Compound, Case, Method, Remark, "q (E_VBM ≤ EF ≤ E_CBM, Si0.75Ge0.25) [e]"
Si dangling bond (backed by two Si and one Ge) with P in place of the Si near the interface of HfO2/SiO2 on Si0.75Ge0.25(001) strained to Si, "0.5 Å into Si0.75Ge0.25 from interface 1 (top (001) face of Si0.75Ge0.25, in contact with SiO2)", HSE06 hybrid DFT, one site in one model; shallow levels aren't counted, 0.00